DFT results

Task: estimate the r2SCAN meta-GGA result for Al at the Rh(111)/α-quartz SiO₂(0001) coincidence interface with O-terminated SiO₂ (interfacial solute density of one atom per 0.81 nm², 13:4 surface cells in coincidence at 13.9°, SiO₂ side strained by -1.5% and -1.5%) (remark: not checked against measurements; an idealized interface, with no sites tried inside the SiO2; may depend strongly on the coverage).
Answer: segregation energy at the most stable site, relative to a substitutional site in bulk Rh (negative = favorable segregation) -2.52 eV

Q: What does DFT (PBEsol) give for Zr at the Σ11 (113)[11̄0] symmetric tilt grain boundary of fcc Rh (A = 0.84 nm² per solute) (remark: the same calculation in r2SCAN missed its lab check)?
A: The segregation energy at the most stable site, relative to a substitutional site in bulk Rh (negative = favorable segregation) is -0.32 eV.